First-principles data

1. SrCo(PO₄)₂ (#148): r²SCAN+U volume 11.3 Å³/atom
2. Ba₂Au₄GeSb₃ (#115): r²SCAN+rVV10 volume 25.3 Å³/atom
3. CaMg₄Ag₅ (#123): r²SCAN volume 19.4 Å³/atom
4. Sr₂YSbO₆ (#148): r²SCAN volume 14.1 Å³/atom
5. NbPd9Bi2 (P4/mmm): r²SCAN volume 16.7 Å³/atom
6. Ba₃Mg₈Zn₃ (#71): r²SCAN volume 29.1 Å³/atom
7. Ti₃VCo₂ (#123): r²SCAN volume 14.0 Å³/atom
8. Sr₃Al₂Bi₄ (#15): r²SCAN+rVV10 volume 34.2 Å³/atom